Calculated properties

At the PBEsol on rescaled r2SCAN geometries level, a freestanding 0.63 nm (001) film of IrSi (iridium monosilicide) [Pnma] (slab of 8 atomic planes cleaved to leave Si 0.89 Å above the underlying Ir plane on each face, conduction along [010] at 300 K) (remark: not checked against measurements) shows a ballistic conductance per width G/W at -0.2 eV relative to the Fermi level of 5.66 G₀/nm, a ballistic conductance per width G/W at -0.1 eV relative to the Fermi level of 3.88 G₀/nm, a ballistic conductance per width G/W at +0.1 eV relative to the Fermi level of 5.26 G₀/nm and a ballistic conductance per width G/W at +0.2 eV relative to the Fermi level of 5.78 G₀/nm.
According to r2SCAN on rescaled PBEsol geometries, a free-standing 0.45 nm thick (111) film of Pt [Fm-3m] (2 atomic layers, 300 K, current along [10-1]) (remark: not checked against measurements) has a ballistic conductance per width G/W at -0.2 eV relative to the Fermi level of 11.7 G₀/nm, a ballistic conductance per width G/W at -0.1 eV relative to the Fermi level of 12.3 G₀/nm, a ballistic conductance per width G/W at +0.1 eV relative to the Fermi level of 11.8 G₀/nm and a ballistic conductance per width G/W at +0.2 eV relative to the Fermi level of 9.48 G₀/nm.
At the RPBE on rescaled r2SCAN geometries level, a freestanding 0.69 nm (111) film of Al (aluminum) [Fm$\bar{3}$m] (3-atomic-layer film with current flowing along [1$\bar{2}$1] at 300 K) (remark: not checked against measurements) shows a conductance per unit width in the ballistic limit of 10.9 G₀/nm, a ballistic electrical conductance divided by cross-section area of 1.20 ×10¹⁵ S/m², a ballistic conductance per area normalized to the bulk value of 0.808 and a relative conductivity σ/σ$_{bulk}$ (constant-τ approximation, same τ for both) of 0.686.
According to PBEsol on rescaled r2SCAN geometries, a free-standing 0.63 nm thick (110) film of RuAl [Pm-3m] (3 atomic layers, with 7.9 F atoms/nm² adsorbed in an ordered layer on the top face, 300 K, current along [1-10]) (remark: not checked against measurements) has a ballistic conductance per width G/W at -0.2 eV relative to the Fermi level of 7.61 G₀/nm, a ballistic conductance per width G/W at -0.1 eV relative to the Fermi level of 6.66 G₀/nm, a ballistic conductance per width G/W at +0.1 eV relative to the Fermi level of 4.05 G₀/nm and a ballistic conductance per width G/W at +0.2 eV relative to the Fermi level of 3.96 G₀/nm.
At the RPBE on rescaled r2SCAN geometries level, a freestanding 1.86 nm (111) film of NiSi$_2$ (nickel disilicide) [Fm$\bar{3}$m] (slab of 18 atomic planes cleaved to leave Si 0.78 Å above the underlying Ni plane on each face, conduction along [1$\bar{2}$1] at 300 K) (remark: not checked against measurements) shows a ballistic conductance per width G/W at -0.2 eV relative to the Fermi level of 11.0 G₀/nm, a ballistic conductance per width G/W at -0.1 eV relative to the Fermi level of 12.2 G₀/nm, a ballistic conductance per width G/W at +0.1 eV relative to the Fermi level of 13.4 G₀/nm and a ballistic conductance per width G/W at +0.2 eV relative to the Fermi level of 13.8 G₀/nm.
According to DFT-r2SCAN, a freestanding 1.72 nm (100) film of TaAs (tantalum arsenide) [I4$_1$md] (10-atomic-layer film with current flowing along [001] at 300 K) (remark: not checked against measurements; very sensitive to the Fermi level) has a ballistic conductance per width G/W at -0.2 eV relative to the Fermi level of 3.03 G₀/nm, a ballistic conductance per width G/W at -0.1 eV relative to the Fermi level of 2.12 G₀/nm, a ballistic conductance per width G/W at +0.1 eV relative to the Fermi level of 1.92 G₀/nm and a ballistic conductance per width G/W at +0.2 eV relative to the Fermi level of 3.03 G₀/nm.
According to DFT-r2SCAN, a free-standing 1.1 nm thick (100) film of Mo [Im-3m] (7 atomic layers, with 10.1 F atoms/nm² adsorbed in an ordered layer on the top face, 300 K, current along [011]) (remark: not checked against measurements; its moments are unsure; a lower magnetic state may have been missed) has a conductance per unit width in the ballistic limit of 11.6 G₀/nm, a ballistic electrical conductance divided by cross-section area of 0.814 ×10¹⁵ S/m², a ballistic conductance per area normalized to the bulk value of 0.707 and a relative conductivity σ/σ$_{bulk}$ (constant-τ approximation, same τ for both) of 0.355.
According to DFT-r2SCAN, a freestanding 0.47 nm (10$\bar{1}$0) film of Ru (ruthenium) [P6$_3$/mmc] (4 atomic planes, top and bottom Ru-terminated and truncated 0.78 Å above the next plane, [1$\bar{2}$10] transport at 300 K) (remark: not checked against measurements) has a conductance per unit width in the ballistic limit of 8.91 G₀/nm, a ballistic electrical conductance divided by cross-section area of 1.47 ×10¹⁵ S/m², a ballistic conductance per area normalized to the bulk value of 1.01 and a relative conductivity σ/σ$_{bulk}$ (constant-τ approximation, same τ for both) of 0.643.
At the PBEsol on rescaled r2SCAN geometries level, a freestanding 0.68 nm (110) film of MoSi$_2$ (molybdenum disilicide) [I4/mmm] (slab of 3 atomic layers, ordered F adlayer (5.6 atoms/nm²) on the top surface, 300 K, transport along [1$\bar{1}$0]) (remark: not checked against measurements) shows a ballistic conductance per width G/W at -0.2 eV relative to the Fermi level of 6.36 G₀/nm, a ballistic conductance per width G/W at -0.1 eV relative to the Fermi level of 5.82 G₀/nm, a ballistic conductance per width G/W at +0.1 eV relative to the Fermi level of 3.90 G₀/nm and a ballistic conductance per width G/W at +0.2 eV relative to the Fermi level of 4.26 G₀/nm.
According to PBEsol on rescaled r2SCAN geometries, a freestanding 1.74 nm (112) film of TaP (tantalum phosphide) [I4$_1$md] (16-atomic-layer slab, asymmetrically terminated, topmost layer Ta, 300 K, J ∥ [1$\bar{1}$0]) (remark: not checked against measurements; functionals differ widely on its moments) has a ballistic conductance per width G/W at -0.2 eV relative to the Fermi level of 3.34 G₀/nm, a ballistic conductance per width G/W at -0.1 eV relative to the Fermi level of 4.13 G₀/nm, a ballistic conductance per width G/W at +0.1 eV relative to the Fermi level of 3.15 G₀/nm and a ballistic conductance per width G/W at +0.2 eV relative to the Fermi level of 3.78 G₀/nm.
At the PBEsol on rescaled r2SCAN geometries level, a freestanding 0.75 nm (101) film of CuAl$_2$ (copper dialuminide) [I4/mcm] (slab of 12 atomic planes cleaved to leave Al 0.34 Å above the underlying Cu plane on each face, conduction along [010] at 300 K) (remark: not checked against measurements) shows a ballistic conductance per width G/W at -0.2 eV relative to the Fermi level of 6.78 G₀/nm, a ballistic conductance per width G/W at -0.1 eV relative to the Fermi level of 6.49 G₀/nm, a ballistic conductance per width G/W at +0.1 eV relative to the Fermi level of 7.04 G₀/nm and a ballistic conductance per width G/W at +0.2 eV relative to the Fermi level of 7.35 G₀/nm.
At the PBEsol on rescaled r2SCAN geometries level, a freestanding 0.8 nm (0001) film of MoP (molybdenum phosphide) [P$\bar{6}$m2] (5-atomic-layer slab, P termination on both surfaces, 300 K, current ∥ [1$\bar{1}$00]) (remark: not checked against measurements) shows a ballistic conductance per width G/W at -0.2 eV relative to the Fermi level of 11.0 G₀/nm, a ballistic conductance per width G/W at -0.1 eV relative to the Fermi level of 10.8 G₀/nm, a ballistic conductance per width G/W at +0.1 eV relative to the Fermi level of 5.67 G₀/nm and a ballistic conductance per width G/W at +0.2 eV relative to the Fermi level of 3.78 G₀/nm.
According to DFT-r2SCAN, a freestanding 1.16 nm (110) film of Ag (silver) [Fm$\bar{3}$m] (8-atomic-layer film with current flowing along [001] at 300 K) (remark: not checked against measurements) has a conductance per unit width in the ballistic limit of 11.6 G₀/nm, a ballistic electrical conductance divided by cross-section area of 0.777 ×10¹⁵ S/m², a ballistic conductance per area normalized to the bulk value of 0.908 and a relative conductivity σ/σ$_{bulk}$ (constant-τ approximation, same τ for both) of 0.763.
According to DFT-r2SCAN, a freestanding 0.46 nm (111) film of Mo$_3$Si (trimolybdenum silicide) [Pm$\bar{3}$n] (7-atomic-layer slab, Si termination on both surfaces, 300 K, current ∥ [1$\bar{2}$1]) (remark: not checked against measurements) has a conductance per unit width in the ballistic limit of 1.80 G₀/nm, a ballistic electrical conductance divided by cross-section area of 0.303 ×10¹⁵ S/m², a ballistic conductance per area normalized to the bulk value of 0.382 and a relative conductivity σ/σ$_{bulk}$ (constant-τ approximation, same τ for both) of 0.0980.
At the PBEsol + non-self-consistent spin-orbit coupling on rescaled r2SCAN geometries level, a free-standing 3.1 nm thick (100) film of Au [Fm-3m] (15 atomic layers, 300 K, current along [001]) (remark: not checked against measurements) shows a conductance per unit width in the ballistic limit of 32.8 G₀/nm, a ballistic electrical conductance divided by cross-section area of 0.831 ×10¹⁵ S/m², a ballistic conductance per area normalized to the bulk value of 0.941 and a relative conductivity σ/σ$_{bulk}$ (constant-τ approximation, same τ for both) of 0.910.
According to PBEsol on rescaled r2SCAN geometries, a freestanding 0.17 nm (010) film of NiSi (nickel monosilicide) [Pnma] (1 atom thick, at 300 K, current in the [001] direction) (remark: not checked against measurements; as cut, the layer is separate chains rather than a bonded sheet; partly reconstructed from the ideal cut) has a ballistic conductance per width G/W at -0.2 eV relative to the Fermi level of 3.15 G₀/nm, a ballistic conductance per width G/W at -0.1 eV relative to the Fermi level of 2.76 G₀/nm, a ballistic conductance per width G/W at +0.1 eV relative to the Fermi level of 1.39 G₀/nm and a ballistic conductance per width G/W at +0.2 eV relative to the Fermi level of 0.949 G₀/nm.
According to PBEsol + non-self-consistent spin-orbit coupling on rescaled r2SCAN geometries, a freestanding 0.68 nm (110) film of WSi$_2$ (tungsten disilicide) [I4/mmm] (slab of 3 atomic layers, ordered N adlayer (5.6 atoms/nm²) on the top surface, 300 K, transport along [1$\bar{1}$0]) (remark: not checked against measurements) has a ballistic conductance per width G/W at -0.2 eV relative to the Fermi level of 4.75 G₀/nm, a ballistic conductance per width G/W at -0.1 eV relative to the Fermi level of 4.80 G₀/nm, a ballistic conductance per width G/W at +0.1 eV relative to the Fermi level of 5.35 G₀/nm and a ballistic conductance per width G/W at +0.2 eV relative to the Fermi level of 4.71 G₀/nm.
According to RPBE on rescaled r2SCAN geometries, a free-standing 0.71 nm thick (100) film of CoSi2 [Fm-3m] (5 atomic layers, both faces Si-terminated, with 7.1 Cl atoms/nm² adsorbed in an ordered layer on the top face, 300 K, current along [001]) (remark: not checked against measurements) has a conductance per unit width in the ballistic limit of 7.08 G₀/nm, a ballistic electrical conductance divided by cross-section area of 0.765 ×10¹⁵ S/m², a ballistic conductance per area normalized to the bulk value of 0.971, a relative conductivity σ/σ$_{bulk}$ (constant-τ approximation, same τ for both) of 0.718 and a G$_{bal}$/G$_{bal}$,clean along the same crystal direction of 1.03.
According to RPBE on rescaled r2SCAN geometries, a free-standing 1.86 nm thick (111) film of Cu [Fm-3m] (9 atomic layers, with 9 N atoms/nm² adsorbed in an ordered layer on the top face, 300 K, current along [1-21]) (remark: not checked against measurements) has a conductance per unit width in the ballistic limit of 20.3 G₀/nm, a ballistic electrical conductance divided by cross-section area of 0.823 ×10¹⁵ S/m², a ballistic conductance per area normalized to the bulk value of 0.767, a relative conductivity σ/σ$_{bulk}$ (constant-τ approximation, same τ for both) of 0.532 and a G$_{bal}$/G$_{bal}$,clean along the same crystal direction of 0.784.
According to RPBE on rescaled r2SCAN geometries, a free-standing 0.49 nm thick (100) film of PtAl [P213] (4 atomic layers, both faces Al/Pt-terminated and cut 0.92 Å above the next Al/Pt layer, 300 K, current along the more conductive in-plane <100> axis) (remark: not checked against measurements) has a conductance per unit width in the ballistic limit of 4.42 G₀/nm, a ballistic electrical conductance divided by cross-section area of 0.694 ×10¹⁵ S/m², a ballistic conductance per area normalized to the bulk value of 2.99 and a relative conductivity σ/σ$_{bulk}$ (constant-τ approximation, same τ for both) of 3.64.
At the PBEsol on rescaled r2SCAN geometries level, a freestanding 1.78 nm (111) film of Ir (iridium) [Fm$\bar{3}$m] (slab of 8 atomic layers, ordered N adlayer (7.8 atoms/nm²) on the top surface, 300 K, transport along [1$\bar{2}$1]) (remark: not checked against measurements) shows a ballistic conductance per width G/W at -0.2 eV relative to the Fermi level of 34.2 G₀/nm, a ballistic conductance per width G/W at -0.1 eV relative to the Fermi level of 34.4 G₀/nm, a ballistic conductance per width G/W at +0.1 eV relative to the Fermi level of 34.0 G₀/nm and a ballistic conductance per width G/W at +0.2 eV relative to the Fermi level of 34.6 G₀/nm.
According to PBEsol on rescaled r2SCAN geometries, a freestanding 0.49 nm (100) film of Ni$_2$Si (dinickel silicide) [Pnma] (12 atomic layers, symmetric Ni termination, as-cut d$_{12}$ = 0.63 Å to the subsurface Ni layer, T = 300 K, I ∥ [010]) (remark: not checked against measurements) has a ballistic conductance per width G/W at -0.2 eV relative to the Fermi level of 6.13 G₀/nm, a ballistic conductance per width G/W at -0.1 eV relative to the Fermi level of 5.16 G₀/nm, a ballistic conductance per width G/W at +0.1 eV relative to the Fermi level of 4.86 G₀/nm and a ballistic conductance per width G/W at +0.2 eV relative to the Fermi level of 4.80 G₀/nm.
According to RPBE on rescaled r2SCAN geometries, a freestanding 0.44 nm (111) film of Rh (rhodium) [Fm$\bar{3}$m] (2-atomic-layer film with current flowing along [1$\bar{2}$1] at 300 K) (remark: not checked against measurements; the relaxation wasn't fully converged) has a conductance per unit width in the ballistic limit of 11.1 G₀/nm, a ballistic electrical conductance divided by cross-section area of 1.93 ×10¹⁵ S/m², a ballistic conductance per area normalized to the bulk value of 0.853 and a relative conductivity σ/σ$_{bulk}$ (constant-τ approximation, same τ for both) of 0.665.
At the RPBE on rescaled r2SCAN geometries level, a freestanding 0.4 nm (110) film of NiAl (nickel monoaluminide) [Pm$\bar{3}$m] (2-atomic-layer film with current flowing along [1$\bar{1}$0] at 300 K) (remark: not checked against measurements) shows a ballistic conductance per width G/W at -0.2 eV relative to the Fermi level of 7.14 G₀/nm, a ballistic conductance per width G/W at -0.1 eV relative to the Fermi level of 7.44 G₀/nm, a ballistic conductance per width G/W at +0.1 eV relative to the Fermi level of 6.96 G₀/nm and a ballistic conductance per width G/W at +0.2 eV relative to the Fermi level of 6.57 G₀/nm.
At the RPBE on rescaled r2SCAN geometries level, a freestanding 0.84 nm (110) film of RhAl (rhodium aluminide) [Pm$\bar{3}$m] (4-atomic-layer film with current flowing along [001] at 300 K) (remark: not checked against measurements) shows a conductance per unit width in the ballistic limit of 7.67 G₀/nm, a ballistic electrical conductance divided by cross-section area of 0.696 ×10¹⁵ S/m², a ballistic conductance per area normalized to the bulk value of 1.45 and a relative conductivity σ/σ$_{bulk}$ (constant-τ approximation, same τ for both) of 1.13.
At the RPBE on rescaled r2SCAN geometries level, a freestanding 0.71 nm (10$\bar{1}$0) film of Os (osmium) [P6$_3$/mmc] (6 atomic planes, top and bottom Os-terminated and truncated 0.79 Å above the next plane, [1$\bar{2}$10] transport at 300 K) (remark: not checked against measurements; functionals differ widely on its moments) shows a conductance per unit width in the ballistic limit of 15.8 G₀/nm, a ballistic electrical conductance divided by cross-section area of 1.71 ×10¹⁵ S/m², a ballistic conductance per area normalized to the bulk value of 1.46 and a relative conductivity σ/σ$_{bulk}$ (constant-τ approximation, same τ for both) of 0.947.
According to RPBE on rescaled r2SCAN geometries, a free-standing 0.72 nm thick (0001) film of TaN [P-6m2] (5 atomic layers, both faces Ta-terminated, with 6.7 Cl atoms/nm² adsorbed in an ordered layer on the top face, 300 K, current along [1-100]) (remark: not checked against measurements; a slightly lower magnetic state may exist; the adsorbed atoms are so close that they probably repel and overlap) has a conductance per unit width in the ballistic limit of 4.57 G₀/nm, a ballistic electrical conductance divided by cross-section area of 0.487 ×10¹⁵ S/m², a ballistic conductance per area normalized to the bulk value of 11.8 and a relative conductivity σ/σ$_{bulk}$ (constant-τ approximation, same τ for both) of 9.57.
According to RPBE on rescaled r2SCAN geometries, a freestanding 1.19 nm (111) film of ZrN (zirconium nitride) [Fm$\bar{3}$m] (9-atomic-layer slab, Zr termination on both surfaces, 300 K, current ∥ [10$\bar{1}$]) (remark: not checked against measurements) has a conductance per unit width in the ballistic limit of 8.58 G₀/nm, a ballistic electrical conductance divided by cross-section area of 0.555 ×10¹⁵ S/m², a ballistic conductance per area normalized to the bulk value of 0.498, a relative conductivity σ/σ$_{bulk}$ (constant-τ approximation, same τ for both) of 0.196 and a relative contribution of the majority spin channel to the total ballistic conductance of 40 %.
According to PBEsol on rescaled r2SCAN geometries, a freestanding 0.76 nm (10$\bar{1}$0) film of WC (tungsten carbide) [P$\bar{6}$m2] (6-atomic-layer slab, asymmetrically terminated, topmost layer C, 300 K, J ∥ [0001]) (remark: not checked against measurements; a lower magnetic state may have been missed; functionals differ widely on its moments) has a ballistic conductance per width G/W at -0.2 eV relative to the Fermi level of 8.76 G₀/nm, a ballistic conductance per width G/W at -0.1 eV relative to the Fermi level of 9.60 G₀/nm, a ballistic conductance per width G/W at +0.1 eV relative to the Fermi level of 10.2 G₀/nm and a ballistic conductance per width G/W at +0.2 eV relative to the Fermi level of 9.49 G₀/nm.
At the RPBE on rescaled r2SCAN geometries level, a freestanding 0.72 nm (110) film of Al$_3$Sc (scandium trialuminide) [Pm$\bar{3}$m] (5-atomic-layer slab, Al termination on both surfaces, 300 K, current ∥ [001]) (remark: not checked against measurements) shows a conductance per unit width in the ballistic limit of 7.31 G₀/nm, a ballistic electrical conductance divided by cross-section area of 0.775 ×10¹⁵ S/m², a ballistic conductance per area normalized to the bulk value of 1.35 and a relative conductivity σ/σ$_{bulk}$ (constant-τ approximation, same τ for both) of 1.00.
According to RPBE on rescaled r2SCAN geometries, a free-standing 0.6 nm thick (001) film of PtSi [Pnma] (8 atomic layers, both faces Si-terminated and cut 0.66 Å above the next Pt layer, 300 K, current along [100]) (remark: not checked against measurements) has a conductance per unit width in the ballistic limit of 3.46 G₀/nm, a ballistic electrical conductance divided by cross-section area of 0.445 ×10¹⁵ S/m², a ballistic conductance per area normalized to the bulk value of 1.03 and a relative conductivity σ/σ$_{bulk}$ (constant-τ approximation, same τ for both) of 0.552.
At the DFT-r2SCAN level, a freestanding 0.37 nm (10$\bar{1}$0) film of NbSi$_2$ (niobium disilicide) [P6$_2$22] (5 atomic layers, symmetric Si termination, as-cut d$_{12}$ = 0.66 Å to the subsurface Si layer, T = 300 K, I ∥ [1$\bar{2}$10]) (remark: not checked against measurements) shows a conductance per unit width in the ballistic limit of 3.07 G₀/nm, a ballistic electrical conductance divided by cross-section area of 0.643 ×10¹⁵ S/m², a ballistic conductance per area normalized to the bulk value of 1.80 and a relative conductivity σ/σ$_{bulk}$ (constant-τ approximation, same τ for both) of 2.07.